Simulation summary

## monoclinic Ag2HgSiS3Se in Cm
PET-MAD-S 1.6 (machine-learned potential) results
shear modulus (Hill average): 15.26 GPa
Young's modulus (Hill average): 41.52 GPa
Poisson's ratio (Hill average): 0.360
longitudinal speed of sound in a polycrystal: 3.547 km/s
transverse speed of sound in a polycrystal: 1.657 km/s
elastic Debye temperature: 194.9 K

## monoclinic Hg2ZnTe3 in Cc
PBEsol results
shear modulus (Hill average): 16.62 GPa
Young's modulus (Hill average): 44.33 GPa
Poisson's ratio (Hill average): 0.334
longitudinal speed of sound in a polycrystal: 3.015 km/s
transverse speed of sound in a polycrystal: 1.506 km/s
elastic Debye temperature: 158.3 K

## Sc3MnC3 in Cmcm
PET-OMat-S (machine-learned potential) results
shear modulus (Hill average): 77.67 GPa
Young's modulus (Hill average): 196.9 GPa
Poisson's ratio (Hill average): 0.268
longitudinal speed of sound in a polycrystal: 7.752 km/s
transverse speed of sound in a polycrystal: 4.365 km/s
elastic Debye temperature: 612.7 K

## orthorhombic CaSiO3 in Cmcm
MACE-MPA-0 (machine-learned potential) results
shear modulus (Hill average): 132.0 GPa
Young's modulus (Hill average): 320.5 GPa
Poisson's ratio (Hill average): 0.214
longitudinal speed of sound in a polycrystal: 9.542 km/s
transverse speed of sound in a polycrystal: 5.755 km/s
elastic Debye temperature: 888.9 K
experiment: CaSiO3 (wollastonite, P-1): longitudinal speed of sound = 7.48 km/s, transverse speed of sound = 4.26 km/s, Debye temperature = 594 K (from elastic constants)